{"compound": "Pca2₁ ZrO2", "system": "(001) thin film, -1% biaxial misfit strain, collective polarization reversal passing through the tetragonal structure", "method": "r²SCAN+rVV10", "remark": "this method missed its lab check; real films switch at far lower fields", "intrinsic switching field from the maximum slope of the energy path, forward [MV/cm]": 11.5, "intrinsic coercive field for backward switching, from the steepest slope of the energy path [MV/cm]": 11.2}
{"compound": "Hf0.5Zr0.5O2 (Pca2₁) doped with Ce at 6.25% of the cation sublattice", "system": "(001)-oriented film at -1% epitaxial strain, biaxial, one Hf15Zr15Ce2O64 special quasirandom structure, uniform switching through the Pbcm phase, oxygen ions passing through the cation planes", "method": "DFT (LDA)", "remark": "the same calculation in r2SCAN+rVV10 missed its lab check; real films switch at far lower fields", "intrinsic switching field from the maximum slope of the energy path, forward [MV/cm]": 19.8, "intrinsic coercive field for backward switching, from the steepest slope of the energy path [MV/cm]": 18.4}
{"compound": "wurtzite AlN with Zn on 4.17% of the cation sites and Zr on 4.17% of the cation sites", "system": "stress-free, one quasi-random Al44Zn2Zr2N48 cell, uniform polarization reversal through the layered hexagonal structure", "method": "r²SCAN+rVV10", "remark": "this method missed its lab check; real films switch at far lower fields", "intrinsic switching field from the maximum slope of the energy path, forward [MV/cm]": 28.0, "intrinsic coercive field for backward switching, from the steepest slope of the energy path [MV/cm]": 28.0}
{"compound": "Hf0.5Zr0.5O2 (Pca2₁) doped with Si at 6.25% of the cation sublattice", "system": "(001)-oriented film at -3% epitaxial strain, biaxial, one Hf15Zr15Si2O64 special quasirandom structure, uniform switching through the Pbcm phase, oxygen ions passing through the cation planes", "method": "DFT (LDA)", "remark": "the same calculation in r2SCAN+rVV10 missed its lab check; real films switch at far lower fields", "intrinsic switching field from the maximum slope of the energy path, forward [MV/cm]": 24.8, "intrinsic coercive field for backward switching, from the steepest slope of the energy path [MV/cm]": 17.4}
{"compound": "Pca2₁ HfO2", "system": "(001) thin film, +1% biaxial misfit strain, collective polarization reversal passing through the tetragonal structure", "method": "DFT-PBEsol", "remark": "the same calculation in r2SCAN+rVV10 missed its lab check; real films switch at far lower fields", "intrinsic switching field from the maximum slope of the energy path, forward [MV/cm]": 17.2, "intrinsic coercive field for backward switching, from the steepest slope of the energy path [MV/cm]": 17.0}
{"compound": "polar orthorhombic (Pca21) HfO2 with Zr on 50% of the cation sites", "system": "stress-free, one quasi-random Hf16Zr16O64 cell, uniform polarization reversal with oxygen crossing the cation planes, through Pbcm", "method": "DFT-PBEsol", "remark": "the same calculation in r2SCAN+rVV10 missed its lab check; real films switch at far lower fields", "intrinsic switching field from the maximum slope of the energy path, forward [MV/cm]": 16.1, "intrinsic coercive field for backward switching, from the steepest slope of the energy path [MV/cm]": 16.1}
{"compound": "polar orthorhombic (Pca21) HfO2 with Al on 6.25% of the cation sites, compensating vacancies on 1.56% of the O sites and uncompensated vacancies on 1.56% of the O sites", "system": "stress-free, one quasi-random Hf30Al2O62 cell, uniform polarization reversal through the tetragonal structure", "method": "DFT (LDA)", "remark": "the same calculation in r2SCAN+rVV10 missed its lab check; the tetragonal structure is distorted; real films switch at far lower fields", "intrinsic switching field from the maximum slope of the energy path, forward [MV/cm]": 14.5, "intrinsic coercive field for backward switching, from the steepest slope of the energy path [MV/cm]": 8.7}
{"compound": "polar orthorhombic Hf0.5Zr0.5O2 whose cation sites are 6.25% Al and 3.12% Ce, with 1.56% of the O sites vacant to compensate", "system": "zero external stress, one special quasi-random Zr15Hf14Al2CeO63 cell, domain-wall-free switching with interchange of the spacer and polar layers", "method": "DFT (LDA)", "remark": "the same calculation in r2SCAN+rVV10 missed its lab check; real films switch at far lower fields", "intrinsic switching field from the maximum slope of the energy path, forward [MV/cm]": 9.1, "intrinsic coercive field for backward switching, from the steepest slope of the energy path [MV/cm]": 10.3}
{"compound": "Pca2₁ ZrO2 with 9.38% Ni on cation sites, compensated by vacancies on 4.69% of O sites", "system": "fully relaxed, one Zr29Ni3O61 SQS, uniform shift-across (SA) switching path through Pbcm, O passing through the cation planes", "method": "r²SCAN+rVV10", "remark": "this method missed its lab check; real films switch at far lower fields", "intrinsic switching field from the maximum slope of the energy path, forward [MV/cm]": 16.2, "intrinsic coercive field for backward switching, from the steepest slope of the energy path [MV/cm]": 10.0}
{"compound": "wurtzite AlN doped with B (8.33% of all cation sites), with the dopants filling adjacent c-planes in sequence", "system": "zero stress, Al44B4N48 supercell, homogeneous polarization switching via the layered hexagonal phase", "method": "r²SCAN+rVV10", "remark": "this method missed its lab check; real films switch at far lower fields", "intrinsic switching field from the maximum slope of the energy path, forward [MV/cm]": 34.6, "intrinsic coercive field for backward switching, from the steepest slope of the energy path [MV/cm]": 34.6}
{"compound": "wz-Ga0.75Sc0.25N with a cation-site Y concentration of 8.33%", "system": "fully relaxed, one Ga32Sc12Y4N48 SQS, uniform switching through the layered hexagonal (P6_3/mmc) structure", "method": "DFT-PBEsol", "remark": "the same calculation in r2SCAN+rVV10 missed its lab check; real films switch at far lower fields", "intrinsic switching field from the maximum slope of the energy path, forward [MV/cm]": 19.4, "intrinsic coercive field for backward switching, from the steepest slope of the energy path [MV/cm]": 18.8}
{"compound": "polar orthorhombic ZrO2 whose cation sites are 3.12% Al and 3.12% Gd, with 1.56% of the O sites vacant to compensate", "system": "zero external stress, one special quasi-random Zr30AlGdO63 cell, domain-wall-free switching with interchange of the spacer and polar layers", "method": "DFT-r2SCAN", "remark": "the same calculation in r2SCAN+rVV10 missed its lab check; real films switch at far lower fields", "intrinsic switching field from the maximum slope of the energy path, forward [MV/cm]": 6.9, "intrinsic coercive field for backward switching, from the steepest slope of the energy path [MV/cm]": 4.4}